Computed values

DFT-r2SCAN run on niobium dioxide (NbO2) (C2/m, #12) finished: electronic DOS in a window of about ±0.4 eV centered on the Fermi energy = 0.413 states/eV per atom
DFT-HSE06 run on Ba2Ga3Si (P6/mmm, #191), -3% (11-20) biaxial strain finished: electronic DOS in a window of about ±0.4 eV centered on the Fermi energy = 0.372 states/eV per atom, strain energy E_s = 17.90 meV per atom, ⟨σ_∥⟩ (tension positive) = -3.556 GPa